First-principles data

KSc5Se8 (201) surface in C2/m
functional: r²SCAN+rVV10
γ_surf: 0.52 J m⁻²

VWNi6 in Pmm2, wavelength: 633, thickness: 10
functional: DFT-r2SCAN
b* component in CIE L*a*b* color space: -2
chroma √(a*² + b*²): 2
fraction of incident solar radiation absorbed by a flat surface: 37 %
visible light transmission (VLT) at 10 nm film thickness: 8 %
width of the energy window where the principal components of Re ε differ in sign: 0.00 eV
reflectance difference between polarizations at 633 nm: 4 points

Ti5Tc3 in P4/mmm
functional: DFT-r2SCAN
remark: the magnetic order is undecided
net magnetic moment μ: 0.28 Bohr magnetons per atom

(C4H4N2)(C2I2) in P-1, (100) facet
functional: r²SCAN+rVV10
γ_surf: 0.17 J m⁻²

K2ZnO2 in Ibam
functional: DFT-r2SCAN
ρ: 3.49 g/cm³
energy relative to the most stable decomposition products: -18 meV atom⁻¹
cohesive energy of the solid: 3.25 eV per atom
measured: density = 3.45 g/cm³ (single crystal, X-ray density)

CuInSnS4 in Imma
functional: r²SCAN+rVV10
largest principal value of the r2SCAN BTE lattice thermal conductivity tensor at 300 K: 5.43 W/m-K

Ni3Mo2O8(TeO3) in C2/m
functional: HSE06, on the structure from r²SCAN+U, of the electrons alone, at long wavelengths
birefringence: 0.114
refractive index: 2.087

Mg2SnGeN4 in Pc, temperature: 300
functional: Boltzmann equation in r²SCAN
isotropic average of the lattice thermal conductivity tensor at 300 K (Boltzmann transport, r2SCAN meta-GGA): 44.56 W/m-K
lattice contribution to the thermal conductivity along the least conducting axis at 300 K, calculated by solving the BTE with the r²SCAN functional: 42.61 W/m-K
ratio of largest to smallest principal lattice thermal conductivity at 300 K from the phonon Boltzmann equation at the r²SCAN level: 1.10
mean relative spectral width of the phonon modes at 300 K from Boltzmann transport theory at the r²SCAN level: 0.41 %
fraction of the phonon thermal conductivity carried by interband tunneling at 300 K (r2SCAN BTE): 0.28 %